Computed values

Formula	Case	Functional	Remark	Result
an O vacancy near the interface of amorphous ZrO2 on amorphous SiO2	3.1 Å into the amorphous SiO2 from interface 1, at a site bonded to 2 Si, Fermi level at the VBM of amorphous ZrO2, against O2 molecules	HISS	one site in one model; not checked against measurements	formation energy of the defect with charge q = +2 -0.47 eV; formation energy of the defect with charge q = +1 3.56 eV; formation energy of the defect with charge q = 0 6.46 eV
splitting of the adsorbed acetylacetonate complex MoO(acac) into surface-bound Mo(acac) and O species on Mo(321)	acac: acetylacetonate	RPBE//rev-vdW-DF2	this method puts whole depositions too far uphill	reaction energy with each species adsorbed separately 0.39 eV
Cu substituting for Al at the Σ5 (310)[001] symmetric tilt grain boundary in CsCl-type RhAl	most stable site, one solute atom per 0.84 nm²	r²SCAN	-	shortest Cu-Al distance from the solute 2.37 Å; shortest Cu-Rh distance from the solute 2.59 Å; Voronoi volume V_V of solute Cu 14.3 Å3
elementary step CH3C(CH2)OH* + * → CH3C(CH)OH* + H* on Rh(211)	-	harmonic transition-state theory on r²SCAN+rVV10//rev-vdW-DF2	the same calculation in rev-vdW-DF2 missed its lab check on barriers; the slab's lower magnetic state isn't used	log10 k_fwd (s⁻¹) at 200 °C 9.5; log10 k_fwd (s⁻¹) at 300 °C 10.2; log10 k_fwd (s⁻¹) at 400 °C 10.7; log10(k_rev/s⁻¹) at 300 °C, per site at unit coverages 8.1; log10 γ at 300 °C, γ = reaction probability per gas-surface collision 0.0